Simulation summary

Q: What does r2SCAN+rVV10 give for the etch step (*Si)3SiI + I2(g) → (*Si)2SiI2 + *SiI (I2 breaking the Si-Si back bond) on Si(111), with one H on each top Si atom (1.15 nm² cell)?
A: The zero-point energy correction to the adsorption energy prior to reaction is 0.01 eV.

Q: What does r2SCAN+rVV10 give for the reaction N-Zr(NH2)2(NMe2)* + NH3 → N-Zr(NH2)3* + HNMe2 (co-reactant's ligand exchange; following N-H* + Zr(NMe2)4 → N-Zr(NMe2)3* + HNMe2 and then N-Zr(NMe2)3* + NH3 → N-Zr(NH2)(NMe2)2* + HNMe2 and then N-Zr(NH2)(NMe2)2* + NH3 → N-Zr(NH2)2(NMe2)* + HNMe2; the grafted Zr is bonded to one N, one NH and one NH2 of the surface) on β-Si$_{3}$N$_{4}$(0001) (NH$_{2}$: 6.0/nm², NH: 6.0/nm²) (simulation cell of area 1.50 nm²) (remark: includes a rearrangement of the surface)?
A: The ZPE correction to the pre-reaction adsorption energy is 0.11 eV.